DFT results

We ran r²SCAN on YMg₂Al (P4/mmm) and found that its volume is 22.9 Å³/atom.
When LiCoP3O9 (P212121) is calculated with r2SCAN+U, the volume is 11.0 Å³/atom.
When K₂LaPuO₄ (P2/m) is calculated with r2SCAN+U, the volume is 18.0 Å³/atom.
When La₂IrGe₃ (Fmmm) is calculated with r²SCAN, the volume is 23.0 Å³/atom.
When MnFe₃ (Fm3̄m) is calculated with r²SCAN, the volume is 12.5 Å³/atom.
When CaPt₄Bi (F4̄3m) is calculated with r²SCAN, the volume is 18.8 Å³/atom.
When Sr₃HfRuO₇ (I4mm) is calculated with r²SCAN, the volume is 13.9 Å³/atom.
We ran r²SCAN on YAu₂Zn₉ (I4₁/amd) and found that its volume is 16.0 Å³/atom.
We ran r2SCAN+rVV10 on InTi₄Se₈ (R3̄m) and found that its volume is 23.9 Å³/atom.
When La₄Sb₂PTe (P2/m) is calculated with r2SCAN+rVV10, the volume is 32.6 Å³/atom.
When Eu₂(CN₂)F₂ (P3̄m1) is calculated with r²SCAN, the volume is 16.5 Å³/atom.
When Mg₃Pd₂Cu (P4/mmm) is calculated with r²SCAN, the volume is 15.6 Å³/atom.
We ran r²SCAN on LaPt₃Ge₂ (C2/m) and found that its volume is 18.6 Å³/atom.
We ran r2SCAN+rVV10 on CuInSiTe4 (I-4) and found that its volume is 30.9 Å³/atom.
When Ba₃Al₁₀TiO₂₀ (C2/m) is calculated with r²SCAN, the volume is 12.4 Å³/atom.
We ran r²SCAN on SrGaOsO₅ (C2/c) and found that its volume is 13.1 Å³/atom.